Q: What does r2SCAN give for an In atom (with a share of the trapped electrons; neighbours O at 2.08, 2.10 and 2.36 Å; nearest metal Zn at 2.93 Å; 3.27 Å from the defect) at an O vacancy holding one H (charge -1; as H on metal; the missing O was bonded to 2 In, 1 Ga and 1 Zn; nearest metals Zn at 1.6 Å, Ga at 2.2 Å, In at 2.4 Å, Ga at 3.1 Å and In at 3.3 Å) in am-InGaZnO4 (remark: not checked against measurements; a learned potential made the glass; metals trap two of the electrons, and in HSE06 such forms are almost never as stable as charge +1; without the cell's charged background, about 0.2 eV higher per unit of positive charge; with the core hole its sign may differ)?
A: The initial-state In 1s binding-energy shift (relative to its element's mean in the defect-free film) is 0.41 eV and the initial-state In 1s binding-energy shift (relative to the same atom without the defect) is 0.81 eV.